Simulation summary

## Ta3Sn (Pm-3n)
vdW-DF-cx results
density of states within about 0.4 eV of the Fermi level: 1.036 states/eV per atom

## Mn2Rh3Ge (#164), neutral manganese on the rhodium site (next to 2 Ge and 6 Mn), 36-atom cell
mBEEF results
density of states within about 0.4 eV of the Fermi level: 0.353 states/eV per atom
spin polarisation near the Fermi level: 37.41 %
net spin moment of the cell: 58.05 μB
largest spin moment on one atom: 3.924 μB

## Ti2InS (#166), titanium-site hafnium, 1 in 14
HSE results
density of states within about 0.4 eV of the Fermi level: 0.590 states/eV per atom

## TaMoNiAl (#216), molybdenum-site rhenium, 25% Re
r²SCAN results
remark: doubtful: the average over energy may be far from the value at the Fermi level itself, and can even change the other way
density of states within about 0.4 eV of the Fermi level: 0.472 states/eV per atom